With LDA, we obtain for WAlO4 in Cmmm (-1.5% [010] uniaxial strain) a mean density of states in a window of roughly ±0.2 eV centred on E_F of 0.215 states/eV per atom.

With WC, we obtain for TiCoGe in P63/mmc a mean density of states in a window of roughly ±0.2 eV centred on E_F of 0.822 states/eV per atom.

With HSE06, we obtain for Y4Pt3Ga in Pmm2 (+1% (001) biaxial strain) a mean density of states in a window of roughly ±0.2 eV centred on E_F of 0.558 states/eV per atom, an E(ε) − E(0) of 1.989 meV per atom and a mean biaxial stress (tension positive) of 1.261 GPa.

Calculations on Y4CNS2 in P2/m (+1.6% (001) biaxial strain) with PBEsol yield a mean density of states in a window of roughly ±0.2 eV centred on E_F of 0.209 states/eV per atom, an E(ε) − E(0) of 6.771 meV per atom and a mean biaxial stress (tension positive) of 3.758 GPa.

With MS2, we obtain for CuInSn2O6 in R3 (+2% [11-20] uniaxial strain) (remark: doubtful: the average over energy may be far from the value at the Fermi level itself, and can even change the other way) a mean density of states in a window of roughly ±0.2 eV centred on E_F of 0.537 states/eV per atom.

With r2SCAN, we obtain for Nb5Ir in Cmmm a mean density of states in a window of roughly ±0.2 eV centred on E_F of 0.555 states/eV per atom.

Calculations on Zr3NbMg2C2 in P3m1 with HSE12 yield a mean density of states in a window of roughly ±0.2 eV centred on E_F of 0.492 states/eV per atom.

With r2SCAN, we obtain for Ba2ScBiN6 in P4/mmm (+2.4% [110] uniaxial strain) a mean density of states in a window of roughly ±0.2 eV centred on E_F of 1.059 states/eV per atom, an E(ε) − E(0) of 1.437 meV per atom and a uniaxial normal stress (compression negative) of 1.319 GPa.

With optPBE-vdW, we obtain for TiAu6Pb in C2/m a mean density of states in a window of roughly ±0.2 eV centred on E_F of 0.493 states/eV per atom.

Calculations on BaCaMnZn2As2O2 in I4mm with PBEsol yield a mean density of states in a window of roughly ±0.2 eV centred on E_F of 0.308 states/eV per atom, a spin polarisation in the vicinity of the Fermi level of -71.02 % and a max. atomic spin moment m_s of 3.788 μB.

Calculations on ZrPtIn in P-62m with PBEsol yield a mean density of states in a window of roughly ±0.2 eV centred on E_F of 0.324 states/eV per atom.

Calculations on Ti4Mn3Pd in P4/mmm (+1.6% uniaxial strain along [110]) with r2SCAN (remark: doubtful) yield a mean density of states in a window of roughly ±0.2 eV centred on E_F of 0.721 states/eV per atom, a spin polarisation in the vicinity of the Fermi level of -54.28 %, a max. atomic spin moment m_s of 2.600 μB, an E(ε) − E(0) of 2.063 meV per atom and a uniaxial normal stress (compression negative) of 2.743 GPa.